| Formula | Space group | Case | Functional | Remark | Result |
|---|---|---|---|---|---|
| CoPdRh2Sc4 | R-3m | neutral interstitial B atom, 32-atom simulation cell | r2SCAN+rVV10 | doubtful: a missing or small moment may come from starting with too little spin, or none | density of states within about 0.4 eV of the Fermi energy 0.572 states/eV per atom |
| (101)-oriented PtSiZr4 surface | P4/mcc | film thickness 6.2 Å | GGA-PBEsol | - | E_vac − E_F 3.6 eV |
| Zr3NbBi | C2/m | (100) surface, 10.9 Å film | SevenNet-0 (machine-learned potential) | - | surface energy γ 1.3 J/m² |
| NNbTi3 | Pm-3m | neutral interstitial Nb, 35-atom simulation cell | r²SCAN | - | max. displacement of host atoms 1.082 Å |
| Nb8ReN9 | Cm | middle pair | r²SCAN | doubtful: the cell, or its vacuum, may be too small for this result | E_int of the pair (< 0 for attraction) 0.486 eV |
| (010)-oriented Ge2Pd2Pt surface | Cmc2_1 | film thickness 20.4 Å | r²SCAN | - | density of states within about 0.2 eV of the Fermi energy 0.283 states/eV per atom |
| (001)-oriented TeTi surface | Pnma | film thickness 10.0 Å | r2SCAN+rVV10 | - | density of states within about 0.2 eV of the Fermi energy 0.657 states/eV per atom |
| (11-20)-oriented Cl6CsPbTl surface | P312 | film thickness 7.2 Å | HSE | - | theoretical energy gap 3.6 eV |